{"compound": "PSG with a cation fraction P/(P + Si) of 1/9 (model Si32P4O74)", "system": "reaction P-O + HCl → P-Cl + H-O of one molecule with one P-O bond, in the pre-reaction complex at a representative 1.56 Å P–O bond, attacked P coordinated by 4 O, leaving O by 1 P and 1 Si at 144° to the bond", "method": "r2SCAN+rVV10", "remark": "the glass is a bond-switching model", "net charge on the attacked P by Bader partitioning [e]": 3.79, "AIM charge on the departing oxygen atom [e]": -1.60, "net Bader charge on the reacting molecule's Cl [e]": -0.39, "Bader charge on the transferred H atom [e]": 0.39}